## Zn2Ge3O8 (#12), (111) surface plane, O termination above GeO
DFT (r2SCAN) results
outward relaxation of surface O atoms relative to the slab center: -0.04 Å